First-principles data

NbTa2C2Si [I4mm] was studied in MS0, where its density of states within about 0.2 eV of the Fermi level equals 0.221 states/eV per atom.
hcp elemental silver ((11-20) in-plane biaxial strain of -2%) was studied in v2-sregTM, where its density of states within about 0.2 eV of the Fermi level equals 0.280 states/eV per atom and its mean Fermi velocity equals 13.39 10⁵ m/s.